Calculated properties

Au6 Ba2 Ge1 Sb1 (space group C2/m) by DFT (r2SCAN) → ωp 4.26 eV, rms band velocity at the Fermi level 7.27 ×10⁵ m/s, ρ·λ 21.2 ×10⁻¹⁶ Ω m², minimum plasma frequency 3.00 eV, maximum plasma energy ħω_p 5.66 eV, best-axis ρλ 13.3 ×10⁻¹⁶ Ω m²
Ca1 Ir1 Sn1 (space group P4/nmm) by DFT (r2SCAN) → ωp 3.36 eV, rms band velocity at the Fermi level 4.64 ×10⁵ m/s, ρ·λ 20.7 ×10⁻¹⁶ Ω m², minimum plasma frequency 2.86 eV, maximum plasma energy ħω_p 3.58 eV, best-axis ρλ 18.1 ×10⁻¹⁶ Ω m²
Si1 V1 Y1 (space group P4/nmm) by DFT (r2SCAN) → ωp 3.06 eV, rms band velocity at the Fermi level 4.05 ×10⁵ m/s, ρ·λ 21.8 ×10⁻¹⁶ Ω m², minimum plasma frequency 1.90 eV, maximum plasma energy ħω_p 3.50 eV, best-axis ρλ 16.9 ×10⁻¹⁶ Ω m²
Cu3 Ni2 (space group R3̄m) by DFT (r2SCAN) → ωp 5.70 eV, rms band velocity at the Fermi level 3.93 ×10⁵ m/s, ρ·λ 7.56 ×10⁻¹⁶ Ω m², minimum plasma frequency 4.40 eV, maximum plasma energy ħω_p 6.25 eV, best-axis ρλ 6.16 ×10⁻¹⁶ Ω m²
V6FeCo (space group Pm-3) by DFT (r2SCAN) → ωp 3.22 eV, rms band velocity at the Fermi level 2.79 ×10⁵ m/s, ρ·λ 13.8 ×10⁻¹⁶ Ω m²
Bi1 C2 Pb1 Sc4 (space group P6̄m2) by DFT (r2SCAN) → ωp 4.40 eV, rms band velocity at the Fermi level 5.60 ×10⁵ m/s, ρ·λ 18.7 ×10⁻¹⁶ Ω m², minimum plasma frequency 0.88 eV, maximum plasma energy ħω_p 5.35 eV, best-axis ρλ 12.9 ×10⁻¹⁶ Ω m²
Sr2NiSi3 (space group Fmmm) by DFT (r2SCAN) → ωp 3.10 eV, rms band velocity at the Fermi level 4.46 ×10⁵ m/s, ρ·λ 24.1 ×10⁻¹⁶ Ω m², minimum plasma frequency 1.73 eV, maximum plasma energy ħω_p 3.79 eV, best-axis ρλ 16.9 ×10⁻¹⁶ Ω m²
Al1 Au1 Ga1 (space group F4̄3m) by DFT (r2SCAN) → ωp 8.11 eV, rms band velocity at the Fermi level 12.9 ×10⁵ m/s, ρ·λ 10.0 ×10⁻¹⁶ Ω m²